Calculated properties

Formula, Symmetry, Theory, Computed bandgap [eV]
ordered InP0.4Sb0.6, "Imm2, No. 44", DFT-HSE06, 0.31
ordered Cd0.25Zn0.75Se0.75Te0.25, "P3m1, No. 156", DFT-HSE06, 1.39